PET-OMat-S+D3(BJ) (machine-learned potential) gives Bi4SeS3Cl4 (Pm) (remark: doubtful: the cell and its end members may not have kept one structure) an excess enthalpy over a mechanical mixture of Pnma BiSCl and Pnma BiSeCl of 4.771 meV per atom.